Simulation summary

According to r2SCAN, Pd6Ca2Sb (No. 12) has an elastic stiffness constant C11 of 145 GPa, an elastic stiffness constant C12 of 74.7 GPa, an elastic stiffness constant C13 of 86.5 GPa, an elastic stiffness constant C22 of 159 GPa, an elastic stiffness constant C23 of 96.0 GPa and an elastic stiffness constant C33 of 147 GPa.

According to r2SCAN+rVV10, C6H6N2O3 (No. 2) has an incompressibility of 18 GPa.

At the r2SCAN level, Mo5B2P (No. 140) shows a plasma energy of 4.90 eV, an rms electron group velocity at EF of 4.30 ×10⁵ m/s, a ρ0 × λ of 9.43 ×10⁻¹⁶ Ω m², a minimum plasma frequency of 4.85 eV, a Drude plasma energy (maximum over directions) of 5.01 eV and a ρλ along the most favorable axis of 8.72 ×10⁻¹⁶ Ω m².

According to r2SCAN, MgBiF6 (No. 163) has a mean Bader basin volume V_Bader of Bi of 14.4 Å3, a mean Bader basin volume V_Bader of Mg of 4.5 Å3 and a mean Bader basin volume V_Bader of F of 15.4 Å3.

At the r2SCAN level, Ru5CrHf6 (No. 71) shows a local magnetic moment on Cr of 2.24 μB.

According to r2SCAN, Sn2PdSrSi (No. 107) has an average interband ε₂ between 800 and 2500 nm of 34.

According to r2SCAN, RhZrLa (No. 129) has an average Bader charge of La of 1.05 e, an average Bader charge of Zr of 1.28 e and an average Bader charge of Rh of -2.33 e.

According to r2SCAN, PtRhV (No. 38) has a magnetic moment of 0.00 μB per atom.

At the r2SCAN level, InBa2Ge3 (No. 8) shows a volume per atom of 29.9 Å^3/atom.

According to r2SCAN, GaTiSc2N (No. 123) has an E_form of -1.19 eV atom⁻¹.

At the r2SCAN level, Al2PdRhTi2 (No. 187) shows a Vzz at the Ti nucleus of 0.62 ×10²¹ V/m², a Ti quadrupolar asymmetry parameter ηQ of 0.00, an absolute value of eQV_zz/h at the titanium nucleus of 3.68 MHz, a highest-frequency Ti NQR line of 0.788 MHz, a Vzz at the Rh nucleus of 6.65 ×10²¹ V/m² and a Rh quadrupolar asymmetry parameter ηQ of 0.00.

According to r2SCAN, Rh9FeSc2 (No. 123) has a magnetic moment of 0.36 μB per atom.